Computed values

When a Ge substitutional on C (Ge(C)) in orthorhombic SrCO3 (Ama2, orthorhombic) (1 in 6) is calculated with RS-DDH, the computed widest DOS gap near the Fermi level EF is 7.863 eV and the computed occupied-unoccupied gap is 7.863 eV. When orthorhombic La2Se3S (Imm2, orthorhombic) is calculated with N12 (remark: doubtful), the electron effective mass is 1.06 m₀. When monoclinic B3AlNAsP2 (Pm, monoclinic) is calculated with HSE06, the average volume per atom is 12 Å³/atom. When the neutral Sb vacancy (V(Sb)) (site 2 of 4) in a sheet of Sb4Se3Te3 (20-atom cell) is calculated with r2SCAN+D4 (remark: doubtful), the electron work function is 4.6 eV. When monoclinic NiAuSn6 (C2/m, monoclinic) is calculated with PBEsol, the bulk modulus K is 70 GPa. We ran PBEsol+DMFT on trigonal CoPt (P-3m1, trigonal) and found that its maximum long-time d-shell magnetic moment in the paramagnetic phase is 1.223 Bohr magnetons, its instantaneous d-shell moment (maximum over sites) is 1.771 Bohr magnetons and its quasiparticle mass enhancement is 2.638. We ran r2SCAN+SOC on a Sb substitutional on Te (Sb(Te)) in tetragonal MnTe (I-4m2, tetragonal) (1 in 16) (remark: doubtful) and found that its net spin magnetic moment per cell is 0.002 Bohr magnetons, its largest single-site spin moment (m_max) is 4.258 Bohr magnetons and its maximum on-site orbital magnetic moment (absolute value) is 0.024 Bohr magnetons. We ran PET-OMat-S+D3(BJ) (machine-learned potential) on Cd2Hg3S2Te3 (Cm) and found that its average volume per atom is 31 Å³/atom.